First-principles data

DFT-r2SCAN predicts that orthorhombic Ni$_{2}$Zn$_{2}$H in Cmce has a density of 8.30 g/cm³, a cohesive energy of 3.00 eV/atom and a states at Fermi level of 0.371 per eV per atom. r2SCAN+rVV10 predicts that triclinic Ga$_{3}$Br$_{5}$ in P$\bar{1}$ has a density of 4.01 g/cm³, an energy above competing phases of 26 meV/atom and a cohesive energy of 2.82 eV/atom.